NiAl intermetallic (Pm-3m, #221), germanium atoms randomly occupying aluminum lattice sites, 11.8 per 100 lattice sites, or 24% of the Al sites
functional: r2SCAN on PBEsol geometries
approximate Ni share of the projected DOS at the Fermi level: 87 %
approximate Al share of the projected DOS at the Fermi level: 7 %
approximate Ge share of the projected DOS at the Fermi level: 6 %

Al3Sc intermetallic (Pm-3m, #221), silicon atoms randomly occupying aluminum lattice sites, 12.0 per 100 lattice sites, or 16% of the Al sites
functional: r2SCAN on PBEsol geometries
approximate Sc share of the projected DOS at the Fermi level: 61 %
approximate Al share of the projected DOS at the Fermi level: 29 %
approximate Si share of the projected DOS at the Fermi level: 10 %